{"formula": "tetragonal HfNi₁₀ZnGa₈(312) slab", "sg": "I4/m", "xc": "RPBE", "RPBE adsorption energy of C [eV]": 2.07}
{"formula": "monoclinic Cu₂HgGeSeS₃", "sg": "Cm", "xc": "r²SCAN", "K0 [GPa]": 73}
{"formula": "rhombohedral Zr₃Sn₂N₂", "sg": "R3̄m", "xc": "r²SCAN", "shear modulus G [GPa]": 87, "Young modulus [GPa]": 216}
{"formula": "monoclinic (H₃O)₄(N₂O₅)(NO₃)₄", "sg": "C2", "xc": "HSE", "theoretical smallest direct gap [eV]": 5.25}
{"formula": "tetragonal Cs₂Ag", "sg": "P4₂/mnm", "xc": "r²SCAN", "total magnetic moment per atom [μB per atom]": 0.2}
{"formula": "monoclinic TaB₁₇N₁₈", "sg": "Cm", "xc": "HSE06+D3", "volume per atom [A^3/atom]": 9}
{"formula": "monoclinic AsSe₂", "sg": "P2₁/c", "xc": "r2SCAN+rVV10", "exfoliation energy [meV/Å²]": 21.8}
{"formula": "rhombohedral Mg₂Zn(CN₂)₃", "sg": "R3̄c", "xc": "r²SCAN", "theoretical band gap [eV]": 3.6}
{"formula": "tetragonal Ba₂HfZrN₄", "sg": "P4/nmm", "xc": "r²SCAN", "volume per atom [A^3/atom]": 18}
{"formula": "tetragonal KTa₁₀Nb₄S₄", "sg": "P4/mmm", "xc": "r²SCAN", "average surface energy of the equilibrium crystal shape [J/m²]": 0.70, "fraction of the Wulff shape covered by the predominant {hkl} family [%]": 72, "Wulff shape flatness": 5.08, "elongation of the Wulff polyhedron": 1, "Wulff shape sphericity Ψ": 0.61, "5 nm particle formation energy [eV atom⁻¹]": -0.378}
{"formula": "In6Hf3Zr6N13", "sg": "P2/m", "xc": "GGA-PBEsol", "K0 [GPa]": 129}
{"formula": "Co2IrPd6Pt", "sg": "P4/mmm", "xc": "r²SCAN", "K0 [GPa]": 205}